First-principles data

Within r²SCAN+rVV10, an In2BiSe(01-11) slab in No. 164 is found to have a surface formation energy of 0.37 J/m2.
Within r2SCAN, a Dy4MgCo(111) slab in No. 216 (nonmagnetic calculation) is found to have a surface formation energy of 1.04 J/m2.
Within r2SCAN, the (10-1) surface of BaPd3P2 in C2/m is found to have a surface formation energy of 0.89 J/m2.
a LaZnSn(10-14) slab in No. 194 was studied in r2SCAN, where its surface formation energy equals 0.92 J/m2.
Within r2SCAN, a Ho3Fe2Ge4(001) slab in No. 12 is found to have a surface formation energy of 1.25 J/m2.
Within r2SCAN, an Ag2HgSnSeS3(110) slab in No. 8 is found to have a surface formation energy of 0.30 J/m2.
Within r2SCAN, a triclinic cobalt metavanadate(110) slab is found to have a surface formation energy of 0.60 J/m2.
a RbTbO2(10-11) slab in No. 166 was studied in r²SCAN+rVV10, where its surface formation energy equals 1.00 J/m2.
a NaCuS2(001) slab in No. 14 was studied in r²SCAN+rVV10, where its surface formation energy equals 0.37 J/m2.
Within r2SCAN, a Nb4GaC2(20-21) slab in No. 194 is found to have a surface formation energy of 2.32 J/m2.
The (111) surface of PdP2 in C2/c was studied in r2SCAN, where its surface formation energy equals 1.31 J/m2.
a SrAl2Sb2O7(0001) slab in No. 155 was studied in r2SCAN, where its surface formation energy equals 0.75 J/m2.
Within r2SCAN, a L12 MnNi3(221) slab in No. 221 is found to have a surface formation energy of 2.42 J/m2.
Within r²SCAN+rVV10, a Sc3AsTe3(100) slab in No. 214 is found to have a surface formation energy of 0.59 J/m2.
Within r²SCAN+rVV10, a Nd3Ni2Al5(110) slab in No. 127 (nonmagnetic calculation) is found to have a surface formation energy of 1.45 J/m2.
The (01-1) surface of CsHS2O7 in P-1 was studied in r²SCAN+rVV10, where its surface formation energy equals 0.23 J/m2.
a Ca2PF(10-17) slab in No. 166 was studied in r2SCAN, where its surface formation energy equals 0.19 J/m2.
a Nb5B6(081) slab in No. 65 was studied in r2SCAN, where its surface formation energy equals 3.14 J/m2.
a Nowotny–Juza lithium zinc arsenide(111) slab was studied in r2SCAN (remark: may be polar), where its surface formation energy equals 0.64 J/m2.
Within r²SCAN+rVV10, the (011) surface of P2O3F4 in Pcca is found to have a surface formation energy of 0.16 J/m2.
a PtAg2(01-12) slab in No. 164 was studied in r2SCAN, where its surface formation energy equals 1.26 J/m2.
Within r2SCAN, the (310) surface of Zr5N4 in I4/m is found to have a surface formation energy of 1.65 J/m2.
an orthorhombic antimony selenide(301) slab in No. 62 was studied in r²SCAN+rVV10, where its surface formation energy equals 0.26 J/m2.
a MnGaGe(112) slab in No. 129 was studied in r2SCAN, where its surface formation energy equals 1.06 J/m2.